compound	space group	theory	result
KSc2InTe4	C2/m, No. 12	an optimally tuned hybrid (PBE-based, with a spin-orbit correction)	computed Eg^dir − Eg (optimally tuned hybrid) 0.05 eV
TlLuF6	P-6, No. 174	an optimally tuned hybrid (PBE-based, with a spin-orbit correction)	computed Eg^dir − Eg (optimally tuned hybrid) 0.03 eV
Bi2InTe3Cl3	R-3	an optimally tuned hybrid (PBE-based, with a spin-orbit correction)	computed Eg^dir − Eg (optimally tuned hybrid) 0.00 eV
Li3TaO4	Pmn2_1, No. 31	an optimally tuned hybrid (PBE-based, with a spin-orbit correction)	computed Eg^dir − Eg (optimally tuned hybrid) 0.23 eV
Na2TiO3	Cmc21	an optimally tuned hybrid (PBE-based)	computed Eg^dir − Eg (optimally tuned hybrid) 0.23 eV; tuned amount of Fock exchange in the short range 27.4 %; WF spread Ω for the orbital used to tune the hybrid 1.02 Å²
In(TeO3)Cl	P2_1/c, No. 14	an optimally tuned hybrid (PBE-based, with a spin-orbit correction)	computed Eg^dir − Eg (optimally tuned hybrid) 0.07 eV
ScSeBr	Pmmn, No. 59	an optimally tuned hybrid (PBE-based, with a spin-orbit correction)	computed Eg^dir − Eg (optimally tuned hybrid) 0.05 eV
Ba5(BO3)3Br	C222_1, No. 20	an optimally tuned hybrid (PBE-based, with a spin-orbit correction)	computed Eg^dir − Eg (optimally tuned hybrid) 0.08 eV
BaPo	F-43m, No. 216	an optimally tuned hybrid (PBE-based, with a spin-orbit correction)	computed Eg^dir − Eg (optimally tuned hybrid) 0.46 eV
BaPb3F8	Pm, No. 6	an optimally tuned hybrid (PBE-based, with a spin-orbit correction)	computed Eg^dir − Eg (optimally tuned hybrid) 0.21 eV
Li6YScO6	R3, No. 146	an optimally tuned hybrid (PBE-based, with a spin-orbit correction)	computed Eg^dir − Eg (optimally tuned hybrid) 0.15 eV
elpasolite Cs2NaYF6	Fm-3m	an optimally tuned hybrid (PBE-based, with a spin-orbit correction)	computed Eg^dir − Eg (optimally tuned hybrid) 0.00 eV